{"compound": "gaseous Ga(OMe)3⁺", "system": "doublet, rearranged, cation of: trimethoxogallium", "method": "ωB97X-D3(BJ)", "zero-point energy [eV]": 3.380}
{"compound": "monoclinic HfO2", "space_group": "P21/c", "system": "La on Hf's site next to interstitial H, charge -1, spin 1/2, about C1 symmetry, nucleus: Hf with 7 O at 2.04 to 2.24 Å, 5.64 Å from the atom with the most spin", "method": "HSE06 hybrid DFT", "remark": "this charge is never the stable one", "net spin on the atom (in its Voronoi cell) [electrons]": 0.008, "net d spin on the atom (in its PAW sphere) [electrons]": 0.007}